Computed values

According to DFT (r2SCAN), interstitial Ni at the As core of the Lomer edge dislocation in GaAs (F-43m) (Burgers vector 1/2⟨110⟩, line along ⟨110⟩, glide plane (001), core structure: 5/7 ring, one defect per 16.0 Å of line) (remark: the crystal between the cell's cores is strongly sheared) has a distance from Ni to its nearest atom (at the core, charge 0) of 2.35 Å, a Löwdin charge of Ni (at the core, charge 0) of 0.53 e, a distance of its best site from the core's centre (charge 0) of 3.0 Å and an excess Voronoi volume of its best site in the clean core (charge 0) of 13.1 %.